{"compound": "MoTe2", "system": "Se_Te in a sheet, 1 in 24", "method": "GGA-PBE", "E_vac − E_VBM [eV]": 4.85}
{"compound": "As2Be2Mg(11-20) surface", "space_group": "No. 164", "system": "3.8 Å film", "method": "r²SCAN", "γ_surf [J/m2]": 0.62}